{"formula": "YPt2AlP", "sg": "P4/nmm", "xc": "r²SCAN", "ΔHf [eV per atom]": -1.1}
{"formula": "Pb2SnNbO6", "sg": "P4/mmm", "xc": "DFT-LDA", "ΔHf [eV per atom]": -2.0}